L10 TiRh, -1.5% uniaxial deformation along [001] by PBEsol (remark: doubtful: the average over energy may be far from the value at the Fermi level itself, and can even change the other way) → density of states within about 0.2 eV of the Fermi level 1.263 states/eV per atom